Calculated properties

gas-phase dissociative electron attachment e⁻ + MoCpCl(CO)2 → MoCl(CO)2⁻ + Cp by ωB97M-V//ωB97X-D3(BJ) (remark: not checked against measurements; a ground state's spin is unsure) -> 0 K thermochemical limit for the reaction 1.70 eV
gas-phase dissociative electron attachment e⁻ + Nb(NtBu)(OH)3 → Nb(NtBu)(OH)2⁻ + OH by B2GP-PLYP-D3(BJ)//ωB97X-D3(BJ) (remark: not checked against measurements) -> 0 K thermochemical limit for the reaction 4.37 eV
gas-phase dissociative ionization e⁻ + SnMe3(OSiMe3) → SnMe3⁺ + OSiMe3 + 2 e⁻ by B2GP-PLYP-D3(BJ)//ωB97X-D3(BJ) (remark: not checked against measurements) -> 0 K thermochemical limit for the reaction 10.74 eV
gas-phase dissociative electron attachment e⁻ + EtSH → C2H5⁻ + SH, parent molecule: ethanethiol by B2GP-PLYP-D3(BJ)//ωB97X-D3(BJ) (remark: not checked against measurements) -> 0 K thermochemical limit for the reaction 3.36 eV